Simulation summary

Calculations on Mn2FeSn [F-43m] with DFT-r2SCAN yield a near-Fermi-level density of states (DOS, window half-width ≈ 0.2 eV) of 1.106 states/eV per atom, a Fermi-surface average of v$_F$ of 2.557 10⁵ m/s, a spin polarisation near the Fermi level of -64.29 % and a largest atomic spin magnetic moment of 3.673 Bohr magnetons.
Calculations on AlZrZn2 [P4/mmm] with DFT-PBEsol yield a near-Fermi-level density of states (DOS, window half-width ≈ 0.2 eV) of 0.470 states/eV per atom, a Fermi-surface average of v$_F$ of 5.806 10⁵ m/s, a Voigt–Reuss–Hill shear modulus of 40.34 GPa, a Hill Young's modulus E$_H$ of 106.9 GPa, a C11 of 127.9 GPa and a C12 of 86.88 GPa.
Calculations on Ir2Au [I4/mmm] (on the lattice of Ir2Pt) with r2SCAN+SOC yield a near-Fermi-level density of states (DOS, window half-width ≈ 0.2 eV) of 0.998 states/eV per atom and a Fermi-surface average of v$_F$ of 3.723 10⁵ m/s.
Calculations on Ta2Se [P4/nmm] (-0.8% uniaxial strain along [110]) with MN15-L yield a near-Fermi-level density of states (DOS, window half-width ≈ 0.2 eV) of 0.624 states/eV per atom.
With r2SCAN+rVV10, we obtain for Si$_3$Sn [#187] (under uniaxial strain of +0.5% in the [0001] direction) a near-Fermi-level density of states (DOS, window half-width ≈ 0.2 eV) of 0.099 states/eV per atom.
Calculations on Al$_3$MoNi$_2$ [#123] with DFT-r2SCAN yield a near-Fermi-level density of states (DOS, window half-width ≈ 0.2 eV) of 0.376 states/eV per atom, a Drude ħω_p (rms average over x, y and z) of 4.604 eV, an intraband plasma frequency ω$_p$ (E ∥ ab) of 4.532 eV, an unscreened plasma frequency along c of 4.746 eV, a direction-averaged resistivity scaling figure of merit (ρ$_{0λ}$) of 13.99 10⁻¹⁶ Ω m² and a bulk resistivity × MFP, basal plane of 13.85 10⁻¹⁶ Ω m².
With AM05, we obtain for PbSiSn [#44] a near-Fermi-level density of states (DOS, window half-width ≈ 0.2 eV) of 0.199 states/eV per atom.
With MGGAC, we obtain for Ga$_2$InN$_4$Sb [#160] a near-Fermi-level density of states (DOS, window half-width ≈ 0.2 eV) of 0.298 states/eV per atom.
Calculations on AsCZr$_2$ [#194] (with the lattice vectors of Ti$_2$CAs) with DFT-HSE06 yield a near-Fermi-level density of states (DOS, window half-width ≈ 0.2 eV) of 0.451 states/eV per atom.
Calculations on Al$_2$ScZr$_3$ [#115] (with the lattice vectors of ScZr$_3$Sn$_2$) with DFT-PBEsol yield a near-Fermi-level density of states (DOS, window half-width ≈ 0.2 eV) of 0.877 states/eV per atom, a Drude ħω_p (rms average over x, y and z) of 2.703 eV, an intraband plasma frequency ω$_p$ (E ∥ ab) of 2.917 eV, an unscreened plasma frequency along c of 2.214 eV, a direction-averaged resistivity scaling figure of merit (ρ$_{0λ}$) of 19.12 10⁻¹⁶ Ω m² and a bulk resistivity × MFP, basal plane of 16.32 10⁻¹⁶ Ω m².
Calculations on AlAsGaN [#17] (under biaxial strain of -1% in the (010) plane) with OFR2 (remark: doubtful: the average over energy may be far from the value at the Fermi level itself, and can even change the other way) yield a near-Fermi-level density of states (DOS, window half-width ≈ 0.2 eV) of 0.167 states/eV per atom.
With DFT-HSE06, we obtain for Ag$_6$InSn [#187] a near-Fermi-level density of states (DOS, window half-width ≈ 0.2 eV) of 0.273 states/eV per atom.